Simulation summary

* monoclinic Cs2PbHfSe4 (cesium lead hafnium selenide) in P2/m, #10: r2SCAN ΔE_f -1.32 eV/atom